Simulation summary

According to rev-vdW-DF2, the reaction Ta((CH3)3CN)(N(CH3)2)2(NH3)* → Ta((CH3)3CN)(HN(CH3)2)(N(CH3)2)(NH2)* on N-terminated ε-TaN(10-11) has a N–H distance in the transition state, breaking bond of 1.29 angstrom, a dTS(N-H), forming bond of 1.30 angstrom, a modulus of the imaginary harmonic frequency of the transition structure on a rigid slab of 1200 1/cm, a transition-state net Bader charge of the adsorbate of -0.27 e and a ZPE correction to the forward barrier of -0.21 eV.